BCu2GaO5 ludwigite, gap: HSE06, wavelength: 233, period: 94, width: 28, height: 141
functional: r2SCAN+U with the gap of HSE06, with independent particles
n (film, λ = 233 nm): 2.22
film k at 233 nm: 0.49